compound  system  theory  remark  initial-state O 1s binding energy relative to the average for oxygen in the defect-free film [eV]  initial-state oxygen 1s core-electron binding energy minus that of the same atom without the defect [eV]
amorphous InGaZnO4  O atom (bonded to 2 In, 1 Ga and 1 Zn; 3.47 Å from the defect) at an O vacancy (charge +2; the missing O was bonded to 1 In and 3 Zn; nearest metals Zn at 2.0 Å, Zn at 2.1 Å, In at 2.3 Å, Zn at 2.6 Å and In at 3.2 Å)  r²SCAN  not checked against measurements; a learned potential made the glass; without the cell's charged background, about 0.2 eV higher per unit of positive charge; with the core hole its sign may differ  -0.03  0.07